First-principles data

Q: What does r²SCAN+rVV10 give for the reaction Hf(NMe2)4 → C8H23HfN4* + H* (by C-H scission; Hf(NMe2)4 = tetrakis(dimethylamido)hafnium) at a full inhibitor layer of aniline (bound by aniline → C6H6N* + ½ H2; 2.7 per nm²) on bare W(110) surface (slab cell with a surface area of 1.48 nm²) (remark: an unconfirmed saddle; the inhibitors move aside, over an unknown barrier)?
A: The TS bond length of the reacting C–H pair is 1.63 Å, the TS bond length of the reacting H–W pair is 2.67 Å and the TS bond length of the reacting C–W pair is 3.74 Å.

Task: estimate the optB88-vdW//r²SCAN+rVV10 result for the reaction Mo(CO)6 → Mo(CO)5* + CO* at a full inhibitor layer of 3-hexyne (bound by hexyne → C6H9* + ½ H2; 2.8 per nm²) on clean TiN(100) surface (slab cell with a surface area of 1.78 nm²) (remark: not checked against measurements; from a constrained structure, not a true saddle; its electronic state is in doubt).
Answer: activation energy Ea referenced to the adsorbed state 1.29 eV

Task: estimate the transition-state theory on rev-vdW-DF2//r²SCAN+rVV10 result for the reaction O-H* + HfCp(OMe)3 → O-Hf(OMe)3* + CpH (HfCp(OMe)3 = (cyclopentadienyl)trimethoxohafnium) at a full inhibitor layer of aniline (bound by aniline + OH* → C6H6N* + H2O; 4.2 per nm²), less one molecule per cell, on a-HfO2 slab with 6.7 surface OH per nm² (surface cell area 1.19 nm², p = 10 Pa) (remark: not checked against measurements; a higher saddle may lie on the way; one patch of a glass that a learned potential made; the top may be a constrained point on the way into the layer; with estimated vibrations).
Answer: log10 of the rate constant from the adsorbed state in s⁻¹ at 250 °C -3.4

Task: estimate the transition-state theory on rev-vdW-DF2//r²SCAN+rVV10 result for tetrakis(dimethylamido)hafnium adsorbed on a full inhibitor layer of aniline (bound by aniline → C6H6N* + ½ H2; 3.9 per nm²), less one molecule per cell, on bare Cu(100) (1.01 nm² cell, gas at 10 Pa) (remark: not checked against measurements; with estimated vibrations).
Answer: log10 of the equilibrium site occupancy (fraction of sites) by the intact molecule at 250 °C, neglecting reactions -7.1

Q: What does r²SCAN+rVV10 give for the reaction Mo(MeCp)(CO)2(NO) → Mo(MeCp)(CO)(NO)* + CO (Mo(MeCp)(CO)2(NO) = dicarbonyl(methylcyclopentadienyl)(nitrosyl)molybdenum) at a full inhibitor layer of bis(dimethylamino)dimethylsilane (bound by SiMe2(NMe2)2 + H* → SiC4H12N* + C2H7N; 2.1 per nm²), less one molecule per cell, on amorphous SiO2 with 4.1 OH per nm² (1.45 nm² cell) (remark: one patch of a glass that a learned potential made; the reference layer relaxed to a lower form; the slab has a lower form)?
A: The TS bond length of the reacting Mo–O pair is 2.54 Å and the TS bond length of the reacting Mo–C pair is 2.98 Å.

Q: What does transition-state theory on rev-vdW-DF2//r²SCAN+rVV10 give for the reaction HfCp(NMe2)3 → Hf(C5H5)(NMe2)2* + NMe2* (HfCp(NMe2)3 = (cyclopentadienyl)tris(dimethylamido)hafnium) at a full inhibitor layer of butyltrihydroxysilane (bound by Si(nBu)(OH)3 → SiC4H11O3* + ½ H2; 5.1 per nm²) on bare Ru(0001) surface (surface cell area 1.57 nm², p = 10 Pa) (remark: not checked against measurements; a surface atom is drawn up, over an unknown barrier; from a constrained structure, not a true saddle; the final products' energy is unknown; with estimated vibrations)?
A: The log10 of the net turnover frequency in s⁻¹ at 150 °C, neglecting competing reactions is -69.1, the log10 of the net turnover frequency in s⁻¹ at 250 °C, neglecting competing reactions is -57.3 and the log10 of the net turnover frequency in s⁻¹ at 350 °C, neglecting competing reactions is -49.2.